Simulation summary

compound	symmetry	case	method	result
In adatom on monolayer 1H-MoS2 (free-standing, one S vacancy in the upper face) under 2% biaxial tension	-	where the adatom comes to rest after approaching the upper face	r2SCAN+rVV10	Bader charge of In 0.52 e; Hirshfeld moment of In 0.03 μB; net spin moment 1 μB; shortest In-S distance 3.31 Å; shortest In-Mo distance 3.39 Å
zinc-blende InP	-	(Cd_{In} + N_{P}) complex, charge -1, atom: In with 1 N at 2.21 Å and 3 P at 2.59 to 2.60 Å, 2.2 Å from the defect	r²SCAN	Bader charge of In (ground state) 0.97 e; change in the Bader charge of In (from the perfect crystal) 0.15 e
MoC	P-6m2, No. 187	In interstitial migration	r²SCAN	Bader charge of In (at the transition state) 0.37 e; magnetic moment of In (at the transition state) 0 μB; relaxation volume (at the transition state) 25.8 Å³; shortest In-C distance (at the transition state) 2.01 Å; shortest In-Mo distance (at the transition state) 2.37 Å